Calculations on a surface O atom (bonded to Si, and to Si of the adsorbate; 0.3 Å below the adsorbate-free surface's top heavy atom) beside the adsorbed product of the step O-Si(OEt)3* + O3 → O-Si(OEt)2(OCHMe-OOOH)* (earlier: Si(OEt)4 binds at O-H and loses OEt as EtOH) on α-cristobalite SiO2(101) with 4.9 single silanols per nm² (coverage 0.61 per nm²) with r2SCAN ΔSCF on r2SCAN+rVV10 geometries (remark: its lab check passed, but had no case like this; the product may have lower forms) yield an O 1s BE (vs. E_vac of the adsorbate-free surface, one-point calibration to experiment) of 538.23 eV, an O 1s chemical shift referenced to the substrate's own O 1s line of 0.25 eV, an initial-state contribution to the O 1s core-level shift relative to the substrate peak of 0.31 eV and a final-state (screening) contribution to the O 1s binding energy shift from the substrate line of -0.06 eV.